Within r2SCAN+D3(BJ), C18H22Al2O4Se2 (space group P-1) is found to have a calculated band gap E_g of 3.93 eV.
Ga4AgCuAs2Te4 (space group C222) was studied in HSE06 hybrid DFT, where its calculated band gap E_g equals 0.71 eV.
AlPt4Fe3 (space group Pmmm) was studied in HISS, where its calculated band gap E_g equals 0.00 eV.
NiPd2RuSi4 (space group Pm) (-1% [010] uniaxial strain) was studied in DFT (PBEsol), where its calculated band gap E_g equals 0.00 eV.
TiSn2S4Se2 (space group C2/m) was studied in TASK, where its calculated band gap E_g equals 0.57 eV.
Within GFN1-xTB (tight binding), GeSiC (space group P-3m1) (-3.6% biaxial strain in the (0001) plane) is found to have a calculated band gap E_g of 0.00 eV.
Within HSE06 hybrid DFT, PtHfS3Te (space group P3m1) is found to have a calculated band gap E_g of 0.75 eV.
Within PBEsol+DMFT, MnPtIr2 (space group Pmmm) (lattice fixed to that of Co2PtMn) is found to have a calculated band gap E_g of 0.00 eV.
Within HSE06 hybrid DFT, Be4CdS5 (space group P3m1) is found to have a calculated band gap E_g of 2.12 eV.
Within HSE06 hybrid DFT, Sc4CaSrO8 (space group Amm2) (lattice fixed to that of SrCaY4O8) is found to have a calculated band gap E_g of 4.58 eV.
Within HSE06+D3(BJ), ZnSnSe2 (space group P3m1) is found to have a calculated band gap E_g of 0.79 eV.
Within PBEsol+DMFT, CoBaO2H (space group P4/mmm) is found to have a calculated band gap E_g of 0.00 eV.
Zr2La2O7 pyrochlore (pressurized to 6 GPa) was studied in HSE12, where its calculated band gap E_g equals 6.15 eV.
AlAsSiS (space group P3m1) (+1% (0001) biaxial strain) was studied in RS-DDH, where its calculated band gap E_g equals 1.97 eV.
GaCoAu4 (space group Cmmm) was studied in HSE12, where its calculated band gap E_g equals 0.00 eV.
Within DFT (PBEsol), Nb2Cd2O7 (space group C2/m) (lattice fixed to that of Ca2Nb2O7) is found to have a calculated band gap E_g of 3.14 eV.
VZr2S4Te2 (space group Cm) (+4.5% [010]/[001] shear strain) was studied in r2SCAN+D3(BJ), where its calculated band gap E_g equals 0.00 eV.
Within mTASK, SnF4 (space group C2/c) is found to have a calculated band gap E_g of 4.86 eV.
HgBaNaSb (space group F-43m) was studied in DFT-LDA, where its calculated band gap E_g equals 0.71 eV.
Y3RhPd2Ga3 (space group P-62m) was studied in HSE06 hybrid DFT, where its calculated band gap E_g equals 0.00 eV.
Within HSE06 hybrid DFT, AlHf7N2 (space group Fm-3m) (lattice fixed to that of Ti7AlN2) is found to have a calculated band gap E_g of 0.00 eV.
HgCd2MgTe4 (space group P3m1) (P3m1 ordering, 40% unlike pairs) was studied in r2SCAN meta-GGA (remark: doubtful: two programs disagree under PBEsol), where its calculated band gap E_g equals 0.75 eV.
Ga3B3As4Sb2 (space group P3m1) (-1.2% (0001) biaxial strain) was studied in GAM, where its calculated band gap E_g equals 0.00 eV.
SnWSr4O8 (space group P4/mmm) (+4.5% [100] uniaxial strain) was studied in r2SCAN meta-GGA, where its calculated band gap E_g equals 0.00 eV.
Cd6S5Te (space group R3) (pressurized to 1.5 GPa) was studied in M06-SX, where its calculated band gap E_g equals 2.01 eV.
C5FeO5 (space group C2/c) (pressurized to 0.5 GPa) was studied in HSE06+D3, where its calculated band gap E_g equals 4.85 eV.
C12H16Cl4N2O6Pt (space group P-1) was studied in HISS, where its calculated band gap E_g equals 3.16 eV.
Within HSE06 hybrid DFT, CuYO3 (space group R-3c) (-0.8% (0001) biaxial strain) is found to have a calculated band gap E_g of 0.00 eV.
Within optB88-vdW, InB3N4 (space group Amm2) is found to have a calculated band gap E_g of 0.49 eV.
Within HSE06+D3(BJ), WMoNb2S6Se2 (space group P1) (-2% (001) biaxial strain) (remark: doubtful) is found to have a calculated band gap E_g of 0.23 eV.
Pd3TaSi5 (space group Imm2) was studied in r2SCAN meta-GGA, where its calculated band gap E_g equals 0.00 eV.
Within HSEsol, RuHfGe (space group Ima2) is found to have a calculated band gap E_g of 0.00 eV.